unsupported 6-cation-layer ZrO₂ (101) slab cleaved from the tetragonal P42/nmc phase, indexing cell: 3.6 × 3.6 × 5.2 Å, surfaces: bare, defects per 45 Å² cell: 1 Mg_Zr and 1 V_O, dopant position: second cation layer; one-shot HSE06 on r2SCAN+rVV10 orbitals and geometries (remark: not checked against measurements); solution energy of Mg taking up rock-salt MgO and giving off monoclinic ZrO₂: 0.043 eV per Mg